| Compound | Case | Method | Remark | Result |
|---|---|---|---|---|
| (2×1)-reconstructed Si0.5Ge0.5(100) surface with each dimer atom terminated by one chlorine atom | etch step (*Si)2SiCl2 → the surface without it + SiCl2(g) (SiCl2 leaving; once the site has reacted with 1 HCl), at the Si that starts bonded to Cl at 2.06, Cl at 2.07, Si at 2.36 and Si at 2.38 Å, whose 2.36 Å bond breaks, whose 2.38 Å bond breaks, 1.22 nm² cell | rev-vdW-DF2//r²SCAN+rVV10 | r2SCAN+rVV10 missed its lab check on barriers; a lower path may exist; includes the strain of a crowded layer; one random arrangement of the alloy; other bonds change too | activation energy 1.87 eV; reverse activation barrier with respect to the adsorbed final state 0.18 eV; overall Ea (max. rise from any state to a later one, incl. desorption) 2.44 eV |
| HCOOH* → HCOO* + H* on Ru(0001) with 1.9 chd per nm² | 1.59 nm² cell, chd: 1,3-cyclohexadiene | RPBE//rev-vdW-DF2 | - | reaction barrier measured from the adsorbed reactant 0.26 eV; reverse Ea relative to isolated adsorbed products 1.29 eV |